* triclinic C3S8 in P-1, #2, under 6 GPa: DFT (LDA) calculated minimum direct energy gap 1.124 eV
* ScAl6BN8 in P3m1: hybrid DFT (HSE06) calculated minimum direct energy gap 4.304 eV
* PbMg2Cl6 in P-31m: HSE12s calculated minimum direct energy gap 5.290 eV, optical transition energy (median) 10.39 eV
* rhombohedral Mg2CdSn2S5 in R3m, #160: WC calculated minimum direct energy gap 0.818 eV
* monoclinic AgAuSnO2 in C2/c, #15: DFT (r2SCAN) calculated minimum direct energy gap 1.130 eV
* monoclinic ZrMoWO8 in Cm, #8, under 3 GPa: evGW@r²SCAN calculated minimum direct energy gap 5.625 eV
* RaAg2SiS4 in I222, +2.4% shear strain between [010] and [001]: DFT (r2SCAN) calculated minimum direct energy gap 1.843 eV
* tetragonal LaAsO4 (lanthanum arsenate) in I4_1/amd, #141, under biaxial strain of -3% in the (001) plane: hybrid DFT (HSE06) calculated minimum direct energy gap 6.248 eV, avg. in-plane stress (+ = tension) -6.402 GPa
* orthorhombic CsRbLi2Br4 in Imm2, #44, sheared by +1.2% between the [100] and [010] axes: hybrid DFT (HSE06) calculated minimum direct energy gap 5.317 eV
* chalcopyrite silver indium diselenide in I-42d, #122, under biaxial strain of +1% in the (110) plane: LAK calculated minimum direct energy gap 0.679 eV; vs experiment: unstrained AgInSe2 (I-42d): band gap = 1.18 eV
* tetragonal ZrSnSi2O8 in I-4, #82, under biaxial strain of +3% in the (001) plane: DFT (r2SCAN) calculated minimum direct energy gap 3.345 eV
* monoclinic MgZn3S3Se in Cm, #8: hybrid DFT (HSE06) calculated minimum direct energy gap 3.195 eV
* trigonal CsLaZnF6 in P312, #149: DD-r²SCANH calculated minimum direct energy gap 10.96 eV
* CoSbS3 in C2/m: rev-vdW-DF2 (remark: doubtful: the gap is so narrow that the bands may be crossed or inverted) calculated minimum direct energy gap 0.139 eV
* triclinic C5H8BrIN2OTe in P-1, #2: HSE06+D3(BJ) calculated minimum direct energy gap 2.901 eV, polycrystalline shear modulus in the Voigt-Reuss-Hill approximation 6.06 GPa, E_VRH 15.85 GPa, Poisson's ratio (Voigt–Reuss–Hill average) 0.308
* triclinic Hf2ZrSnS8 in P1, #1, under 1.5 GPa: GW (G0W0@r²SCAN) calculated minimum direct energy gap 1.636 eV
* monoclinic C4H4N6S2 in C2/c, #15: r²SCAN+rVV10 calculated minimum direct energy gap 3.759 eV
* rhombohedral perovskite BiAlO3, ε = +2.4% along [11-20], all other strain components zero: DFT-PBEsol calculated minimum direct energy gap 2.822 eV
* tetragonal Cs4RbAuO2Te in P4/mmm, #123, in the unit cell of Cs4RbAuO2Se: DFT (r2SCAN) calculated minimum direct energy gap 1.477 eV
* AlB4N5 in I-4, +3% uniaxial strain along [001]: DFT (r2SCAN) calculated minimum direct energy gap 4.945 eV
* cubic LiNbRuSi in F-43m, #216: hybrid DFT (HSE06) calculated minimum direct energy gap 2.043 eV, direction-averaged hole mass mh (harmonic mean) 0.529 mₑ
* SrGe3Te4 in Pm, on the lattice of BaGe3Te4: DFT (r2SCAN) calculated minimum direct energy gap 0.720 eV
* monoclinic Au2HfSe3 in C2/m, #12: DFT-PBEsol calculated minimum direct energy gap 0.309 eV
* cubic Lu2Zr2S7 in Fd-3m, #227: hybrid DFT (HSE06) calculated minimum direct energy gap 1.350 eV